Within revTPSS, hexagonal Al1 Mg1 Zn1 (P-62m) is found to have an electronic density of states near the Fermi level (within about 0.2 eV) of 0.339 states/eV per atom.